Calculated properties

CuInSe2 in C2/m by PET-MAD-S 1.6 (machine-learned potential) (remark: doubtful) -> formation energy per atom -0.38 eV/atom [measured: CuInSe2 (I-42d): formation enthalpy -0.52 eV/atom]
MgAl4SnN6 in Cm by PET-OMAD-S (machine-learned potential) -> formation energy per atom -1.13 eV/atom
Eu2Mn15Ga2C3 (europium manganese gallium carbide) in R-3m, rhombohedral by PBE+U -> formation energy per atom 0.02 eV/atom
MgSnGe2As4 in Cm, monoclinic by DFT-PBE (remark: doubtful: it includes the strain energy of another functional's geometry) -> formation energy per atom 0.11 eV/atom